Simulation summary

| crystal | space group | case | method | lowest optical-branch frequency at the BZ center (negative for an imaginary mode) [cm^-1] |
|---|---|---|---|---|
| Ta5Pd2 | I4/mmm | +2.4% biaxial strain in the (001) plane, other dimensions held | PBEsol | 62.18 |